We ran r2SCAN ΔSCF on an O atom (neighbours Ga at 1.86 Å (which has 4 O), Ga at 1.98 Å (6 O), In at 2.19 Å (6 O); 2.5 Å from the defect) at interstitial H (charge -1; as H on metal; nearest metals In at 1.8 Å, Zn at 2.5 Å, Ga at 2.9 Å, In at 3.1 Å and Ga at 3.1 Å) in InGaZnO4 (amorphous, quench rate = 3 K/ps) (remark: not checked against measurements; a learned potential made the glass; usually not the lowest form at this charge; includes a lasting rearrangement of the glass; without the cell's charged background, about 0.2 eV higher per unit of positive charge) and found that its O 1s chemical shift in binding energy, referenced to the average of all O sites in the defect-free film is -0.45 eV.
We ran HSE06 ΔSCF on r2SCAN geometries on an O atom (neighbours Ga at 1.84 Å (which has 4 O), Ga at 1.90 Å (5 O), Ga at 1.94 Å (4 O); 1.95 Å from the defect) at an O vacancy with one H 4.0 Å away (charge +1; as H on metal; the missing O was bonded to 3 Ga; the metals nearest to the vacant site are Ga at 1.7 Å, Ga at 2.1 Å, Ga at 2.4 Å, Ga at 3.0 Å and Ga at 3.4 Å) in amorphous Ga-Zn oxide (Ga:Zn = 5:1) (remark: not checked against measurements; a learned potential made the glass; includes a lasting rearrangement of the glass; without the cell's charged background, about 0.2 eV higher per unit of positive charge) and found that its O 1s chemical shift in binding energy, referenced to the average of all O sites in the defect-free film is 0.29 eV.
We ran PBEsol ΔSCF on r2SCAN geometries on a hafnium-for-aluminum substitution adjacent to a carbon-for-aluminum substitution (HfAl–CAl) in alpha-aluminum(III) oxide [R-3c] (charge +2, atom: O with 1 C at 1.30 Å and 1 Al at 2.01 Å, 1.3 Å from the defect) (remark: such values missed their lab check) and found that its O 1s core-level shift relative to the perfect crystal is 3.00 eV.
We ran r2SCAN ΔSCF on an O atom (neighbours Zn at 1.97 Å (which has 5 O), Ga at 1.98 Å (5 O), In at 2.24 Å (5 O), In at 2.41 Å (5 O)) in In-Ga-Zn oxide (amorphous, 2:3:1 metal atomic ratio) (pristine, quenched model 4) (remark: not checked against measurements; a learned potential made the glass) and found that its O 1s chemical shift in binding energy, referenced to the average of all O sites in the defect-free film is -0.62 eV.